First-principles data

1. trivalent Si center back-bonded to two Si atoms and one O atom near the Si(001)/Al2O3 interface, 0.6 Å into the Si from interface 1, the upper (001) face of Si against Al2O3, total charge 0, reaction: Si-H + NH3 → Si-NH2 + H2: HISS (remark: one path at one site in one model; the bonds that change differ from those named; the products have a lower arrangement; not checked against measurements) relative energy of the final state (zero = neutral passivated site alone + NH3 gas) 0.91 eV